Simulation summary

[optB88-vdW//rev-vdW-DF2] elementary step Si(CH₃)₃(OH)* + * → Si(CH₃)₃* + OH* on W(110) (remark: the same calculation in rev-vdW-DF2 missed its lab check): E_TS − E_IS, with the adsorbed reactant as initial state = 0.72 eV, transition-state energy referenced to the vapor-phase reactant = -0.41 eV
[DD-PBE0 on HSE06 geometries] monoclinic HfO2 in P21/c, Nb on Hf's site, charge 0, spin 1/2, about C1 symmetry, nucleus: Hf with 7 O at 2.04 to 2.24 Å, 3.41 Å from the atom with the most spin (remark: hardly checked against measurements for such a metal; the isotropic part lacks core polarization): isotropic hyperfine coupling constant of ¹⁷⁷Hf = 21.1 MHz, ¹⁷⁷Hf dipolar HFC A_dip (A∥ = A_iso + 2A_dip) = 0.48 MHz
[HSE] diamond cubic Si in Fd-3m, Zn on Si's site next to interstitial F, in its lowest form at each charge: relaxation volume in charge state 0 = 15.7 Å³, biaxial strain coefficient of the defect formation energy ((001) plane, tensile positive), lowest value over all orientations, charge state 0 = -123 meV/%, maximum dE_f/dε over defect orientations for biaxial tensile strain in the (001) plane, charge state 0 = -116 meV/%, strain derivative of the defect formation energy for uniaxial stress along [110] (tensile strain positive), charge state 0, minimum over defect orientations = -110 meV/%, highest slope of formation energy vs. tensile strain among defect orientations, uniaxial stress along [110], charge 0 = -5 meV/%
[PBEsol on HSE06 geometries] cubic gallium monophosphide, defect pair of a nitrogen substitutional on phosphorus and a gallium vacancy (N_{P}–V_{Ga}), charge -1, spin 1, about C3v symmetry, nucleus: Ga with 4 P at 2.36 to 2.37 Å, 4.6 Å from the atom with the most spin, mean of 6 alike: Voronoi spin population of the atom = 0.000 electrons